DFT results

Q: What does DFT (r2SCAN) give for a rhombohedral Ti2Ru4PtAl3(11-20) slab (R3m) (8.5 Å thick layer)?
A: The ⟨dNN⟩ is 2.544 angstrom, the distance between the top and bottom atomic planes of the slab is 6.623 angstrom and the shortest interatomic distance is 2.491 angstrom.

Task: estimate the PET-OMat-S (machine-learned potential) result for tetragonal Au6CuIn2 (P42/mnm).
Answer: compression modulus 108 GPa

Task: estimate the hybrid DFT (HSE06) result for rhombohedral Lu6IrO12 (R-3).
Answer: compression modulus 161 GPa

Task: estimate the DFT (PBEsol) result for Co5Ga4Ge (P4/mmm).
Answer: lattice parameter a 2.843 angstrom, length of lattice vector c 14.30 angstrom, mass per unit volume 9.286 g cm⁻³, ⟨dNN⟩ 2.457 angstrom and shortest interatomic distance 2.447 angstrom